Calculated properties

## Li5AsO [C2/m]
r2SCAN+rVV10 results
formation energy: -1.30 eV/atom

## Ba4Mn3O10 [Cmce]
DFT-r2SCAN results
formation energy: -2.67 eV/atom

## GaGeBi2 [P-3m1]
r2SCAN+rVV10 results
formation energy: 0.06 eV/atom

## CoRh2 [P42/mnm]
DFT-r2SCAN results
formation energy: 0.12 eV/atom

## NaVWI6 [P42/m]
r2SCAN+U+rVV10 results
formation energy: -0.61 eV/atom

## LiCo2Rh [Pm]
DFT-r2SCAN results
formation energy: -0.05 eV/atom

## MgZrSe3 [Imma]
r2SCAN+rVV10 results
formation energy: -1.49 eV/atom

## Bi2IrSe5 [C2/m]
r2SCAN+rVV10 results
formation energy: -0.34 eV/atom

## boron subarsenide (B6As)
DFT-r2SCAN results
formation energy: -0.21 eV/atom

## MnF6 [P-1]
r2SCAN+U+rVV10 results
formation energy: -1.60 eV/atom

## CsCl-type MgPd
DFT-r2SCAN results
formation energy: -0.72 eV/atom

## AlTi3O6 [Cc]
DFT-r2SCAN results
formation energy: -3.15 eV/atom